An ordered monolayer of the thiol C10H5F17S (R-SH → RS* + ½ H2, R = 1H,1H,2H,2H-perfluorodecyl) on clean Ti(0001) (2.25 molecules per nm², 1 per cell) was studied in BEEF-vdW on rev-vdW-DF2 geometries (remark: this kind of calculation missed its lab check; r2SCAN+rVV10's magnetism here may be an artefact; such changes were mostly too negative; without spin, though the layer may be magnetic), where its WF shift vs. uncoated substrate equals -0.68 eV.

Within HSE06 ΔSCF on r2SCAN+rVV10 geometries, an N atom (in a molecule with no bond to the surface; bonded to 2 C and W; one of 2 alike) of intact adsorbed W(NtBu)2(NMe2)2 on NH2/NH-terminated β-Si3N4(0001) with 6.0 NH2 nm⁻² and 6.0 NH nm⁻² (coverage 0.67 per nm²) (remark: not checked against measurements) is found to have a N 1s core-electron binding-energy shift compared with N bonded to 2 C and W in isolated gas-phase W(NtBu)2(NMe2)2 of -0.74 eV.